Simulation summary

Measurements on Au (Fm-3m) find a mean surface energy of 1.4 J/m² (solid-vapor). Within EAM (force field), the gold (111) surface (slab thickness = 21.2 Å) is found to have an E_surf of 1.20 J m⁻².
Within DFT (PBE), the KRbBrI (110) surface in P4/mmm, no. 123 (slab thickness = 7.1 Å) is found to have an E_surf of 0.09 J m⁻².